Calculated properties

ωB97M-V//r²SCAN+rVV10 gives atomic O on the (10-10) face of β-Si3N4 with 4.5 NH2 and 4.5 NH per nm² (coverage 0.76 per nm², reacted: NOH2 (with NH2 from the surface, on Si)) (remark: not checked against measurements; other products may be lower) a reactive adsorption energy from the gas (negative if exothermic) of -3.39 eV.
ωB97M-V//r²SCAN+rVV10 predicts that WCl6 on a clean silicon (100) surface, p(2×2) reconstruction with asymmetric (buckled) dimers (coverage 0.85 per nm², reacted: split into WCl3 (on Si) and 3 × Cl (on Si), 3 W-Cl bonds opened) (remark: the same calculation in r2SCAN+rVV10 missed its lab check; other products may be lower) has a reactive adsorption energy from the gas (negative if exothermic) of -6.85 eV.
rev-vdW-DF2 predicts that SiCl4(ads) on clean Ir(111) (coverage 0.98 per nm², reacted: split into SiCl3 (on Ir) and Cl (on Ir), 1 Si-Cl bond opened) (remark: the same calculation in r2SCAN+rVV10 missed its lab check; other products may be lower) has a reactive adsorption energy from the gas (negative if exothermic) of -1.79 eV.
ωB97M-V//r²SCAN+rVV10 predicts that BuSH adsorbed on hydroxylated monoclinic ZrO2(-111), with 4.5 bridging OH per nm² (coverage 0.75 per nm², reacted: split into C4H9S (on Zr) and H (on O), 1 S-H bond opened) (remark: not checked against measurements; other products may be lower) has a reactive adsorption energy from the gas (negative if exothermic) of -1.25 eV.
r²SCAN+rVV10 gives ClF3 adsorbed on hydroxylated hexagonal La2O3(0001) with 10.0 OH per nm² (coverage 0.83 per nm², reacted: split into F2Cl (on La) and F (on La), 1 Cl-F bond opened) (remark: not checked against measurements; one of several forms of this termination; the surface is metastable, as it has a lower form; other products may be lower) a reactive adsorption energy from the gas (negative if exothermic) of -4.95 eV.
r²SCAN+rVV10 predicts that EtCOOH adsorbed on bare θ-TaN(0001), ending in Ta (coverage 1.12 per nm², reacted: split into C3H5 (on Ta), O (on Ta) and OH (on Ta), 2 C-O bonds opened) (remark: this method missed its lab check; the surface is metastable, as it has a lower form; other products may be lower) has a reactive adsorption energy from the gas (negative if exothermic) of -8.36 eV.
RPBE-D3//r²SCAN+rVV10 gives HCl adsorbate on a clean In0.5Ga0.5As(110) substrate (coverage 0.69 per nm², reacted: split into Cl (on In) and H (on As), 1 Cl-H bond opened) (remark: the same calculation in r2SCAN+rVV10 missed its lab check; the alloy is an ordered stand-in; other products may be lower) a reactive adsorption energy from the gas (negative if exothermic) of -0.95 eV.
vdW-DF2 predicts that CF adsorbed on the Ru(0001)(2×2)-O surface with O in hcp hollows at 1/4 ML (coverage 0.99 per nm², reacted: split into CO (with O from the surface, on Ru) and F (on Ru), 1 C-F bond opened) (remark: not checked against measurements; other products may be lower) has a reactive adsorption energy from the gas (negative if exothermic) of -5.16 eV.